Simulation summary

1. amorphous Al2O3 with 7.2 OH per nm², reaction O-H* + Mo(PhEt)2 → O-Mo(PhEt)(PhEt·H)* (Mo(PhEt)2 = bis(ethylbenzene)molybdenum) at a full inhibitor layer of (dimethylamino)trimethylsilane (bound by SiMe3(NMe2) + H* → SiC3H9* + C2H7N; 2.7 per nm²), less one molecule per cell,, 1.11 nm² cell: rev-vdW-DF2//r2SCAN+rVV10 (remark: not checked against measurements; crowded by its periodic images; one patch of a glass that a learned potential made; the slab has a lower form) reaction barrier from the adsorbed state 1.72 eV
2. Cu(111) (clean surface), Cl atom (bonded to 3 Cu of the surface) of reacted SiCl4 (split into Cl3Si (on Cu) and Cl (on Cu)), coverage 1.14 per nm²: PBEsol ΔSCF on r2SCAN+rVV10 geometries (remark: not checked against measurements; other products may be lower) Cl 2p3/2 core-level shift (CLS) from Cl bound to Si in gas-phase SiCl<sub>4</sub> after conversion to the vacuum scale by adding the adsorbate-free surface's work function -3.38 eV
3. GaN, complex formed by aluminum replacing gallium and a missing gallium atom (AlGa–VGa), charge -1, spin 1, about C1 symmetry, nucleus: Ga with 4 N at 1.93 to 1.98 Å, 1.93 Å from the atom with the most spin: DD-PBE0 on HSE06 geometries ⁶⁹Ga quadrupolar coupling constant C<sub>Q</sub> 16.6 MHz, spin density integrated over the atom's Voronoi cell -0.005 electrons
4. gas-phase reaction SiH2(NEt2)2 → SiH2(NEt2) + NEt2: PBE0-D3(BJ) interatomic distance from silicon to the nitrogen atom of the leaving ligand in the reactant 1.714 angstrom, summed Wiberg-Mayer bond order to the departing ligand 0.86, k<sub>rel</sub> (relaxed force constant) of the bond undergoing dissociation 431 N/m, net Bader charge on the leaving group in the reactant -0.78 e, D<sub>e</sub> to unrelaxed fragments 401 kJ mol⁻¹
5. second TS in the Si-O bond-breaking reaction of the SiO<sub>2</sub> model cluster Si(OH)<sub>2</sub>F-OSiH<sub>3</sub> with NH<sub>2</sub>O⁻(aq), 3 further explicit waters, etchant at 1 mol/L, associative path; at this point: Si-O breaks: B3LYP-D4/C-PCM Si–O_LG distance (LG: leaving group) 2.426 angstrom, imag. freq. (abs. value) 110 1/cm
6. non-polar orthorhombic HfO<sub>2</sub> (space group Pbcn) doped with 6.25 cat.% Ce, clamped to the polar phase's (001) plane at +2% biaxial strain, in its own lowest orientation, one quasi-random Hf30Ce2O64 cell: DFT-PBEsol (remark: not checked against measurements) total energy relative to the ferroelectric orthorhombic (Pca2_1) film 111.4 meV per formula unit
7. Si2N2O [Cmc21], Sn on Si's site, charge -1, spin 1/2, about C1 symmetry, nucleus: Si with 1 O at 1.64 Å and 3 N at 1.66 to 1.72 Å, 3.09 Å from the atom with the most spin: DD-PBE0 on HSE06 geometries (remark: this charge is never the stable one) spin density integrated over the atom's Voronoi cell 0.005 electrons
8. Al<sub>3</sub>Sc [#221], copper on the scandium sublattice at an SISF on (111), with a shift of 1/3[-1-12]: DFT-r2SCAN net atomic charge of Cu from Bader analysis, site nearest the fault plane -1.07 e, d<sub>min</sub>(Cu–X) at the site nearest the fault plane, X = any neighboring atom 2.498 angstrom, net atomic charge of Cu from Bader analysis, far from the fault -1.03 e, shortest interatomic distance to Cu at a site far from the fault 2.521 angstrom, relaxation volume far from the fault -4.4 Å^3